## WNi$_{2}$ (Cmcm)
PBEsol results
density of states N(E) averaged over approximately E$_{F}$ ± 0.2 eV: 0.733 states/eV per atom

## VNi (Pm$\bar{3}$m)
MS-B86bl results
density of states N(E) averaged over approximately E$_{F}$ ± 0.2 eV: 1.237 states/eV per atom
mean Fermi velocity ⟨v$_{F}$⟩: 2.948 10⁵ m/s
spin polarisation near the Fermi level: 10.18 %
max. atomic spin moment m$_{s}$: 1.514 Bohr magnetons

## silicon carbide (SiC) (P3m1), uniaxial strain ∥ [1$\bar{1}$00]: -2%
HSE06 results
a: 3.029 Å
c-axis length: 12.58 Å
mass density: 3.290 g/cm³
mean nearest-neighbor separation: 1.861 Å
minimum first-shell distance around C: 1.860 Å
longest C–neighbour distance in the first coordination sphere: 1.887 Å
experiment: unstrained SiC (2H wurtzite, P63mc): density = 3.2 g/cm³ (single crystal, X-ray density, X-ray diffraction)

## TaMnRhPt (Pmmm), up-up-down spin configuration
PBEsol results
remark: doubtful
energy difference ΔE with respect to the FM-initialised solution: 54.30 meV per Mn atom

## Al$_{2}$GeSe (I$\bar{4}$2d), -2.4% biaxial strain parallel to (001)
HSE06 results
relative change in the (001) interplanar spacing: 2.132 %

## BaEu$_{2}$Cu$_{6}$Al$_{3}$ (C2/m), +3.6% biaxial strain parallel to (010)
HSE06 results
calculated E$_{g}$: 0.00 eV

## Ni$_{5}$AlSe$_{2}$ (I4/mmm), +2.25% biaxial strain parallel to (001)
LDA results
V/N: 13.9 Å³ per atom

## titanium sesquioxide (Ti$_{2}$O$_{3}$) (Ia$\bar{3}$), lattice parameters set to Mn$_{2}$O$_{3}$ values
PBEsol+SOC results
net magnetization: 0.33 μB per atom

## C6H8In2O4 (P-1)
r2SCAN+D3(BJ) results
remark: without LO-TO splitting
ω$_{max}$(Γ): 3456 cm-1

## Sb2STe2 (P2/m)
LDA results
ΔE$_{f}$: -0.20 eV atom⁻¹

## Ti$_{2}$FePd$_{9}$ (P4/mmm)
PET-OMat-S (machine-learned potential) results
lowest zone-centre optic mode frequency (negative when imaginary): 77.75 cm-1

## ordered HgSe$_{0.75}$Te$_{0.25}$ (R3m), +1% biaxial strain parallel to (0001)
r2SCAN results
relative change in the (0001) interplanar spacing: -0.854 %

## inverse spinel magnesium orthotitanate (Imma), +3% (010) biaxial strain, out-of-plane dimension fixed
PBEsol results
m$_{e}$*: 1.36 mₑ

## K$_{2}$In$_{2}$IBr$_{5}$ (P1)
LDA results
ΔE$_{f}$: -1.43 eV atom⁻¹

## Mg8SSe7 (P3m1), -3% biaxial strain in the (0001) plane
vdW-DF-C09 results
reciprocal of the direction-averaged inverse hole effective mass: 0.699 mₑ

## In$_{3}$GaAl$_{2}$Sb$_{6}$ (C222)
r2SCAN results
calculated E$_{g}$: 0.60 eV

## Al5 Ir1 Ni1 Ru3 (P4mm, tetragonal)
r2SCAN results
density of states N(E) averaged over approximately E$_{F}$ ± 0.2 eV: 0.465 states/eV per atom
isotropic shear modulus μ (Hill approximation): 120.1 GPa
Hill-averaged Young's modulus: 303.8 GPa
second-order elastic constant C$_{11}$: 349.2 GPa
second-order elastic constant C$_{12}$: 152.6 GPa
second-order elastic constant C$_{13}$: 141.5 GPa

## WSn$_{2}$S$_{5}$Se (P3m1)
rev-vdW-DF2 results
density of states N(E) averaged over approximately E$_{F}$ ± 0.2 eV: 0.187 states/eV per atom

## MgCd$_{2}$SSe$_{2}$ (Cm)
r2SCAN results
V/N: 26.7 Å³ per atom

## MnPd3Ni12 (P4/mmm)
HSE06 results
net magnetization: 0.93 μB per atom

## C$_{18}$H$_{4}$F$_{4}$N$_{4}$S$_{4}$ (P$\bar{1}$), external pressure of 2 GPa
r2SCAN+D3(BJ) results
calculated E$_{g}$: 1.05 eV

## Bi$_{2}$Sb$_{2}$S$_{3}$Te$_{3}$ (P2/m)
BEEF-vdW results
ΔE$_{f}$: -0.24 eV atom⁻¹

## ScCN$_{2}$F (Cmcm)
PBEsol results
ΔE$_{f}$: -1.57 eV atom⁻¹

## Ti$_{2}$TaS$_{6}$ (C2/m)
LDA results
density of states N(E) averaged over approximately E$_{F}$ ± 0.2 eV: 0.403 states/eV per atom